Calculated properties

- SrTeO4 (space group Pbcn): r2SCAN average volume of strontium atoms by Bader partitioning 17.9 Å^3, average volume of tellurium atoms by Bader partitioning 8.9 Å^3, average volume of oxygen atoms by Bader partitioning 16.5 Å^3
- SrMn2P4 (space group I4/mmm): r2SCAN average partial charge on strontium by Bader partitioning 1.48 e, average partial charge on manganese by Bader partitioning 0.56 e, average partial charge on phosphorus by Bader partitioning -0.65 e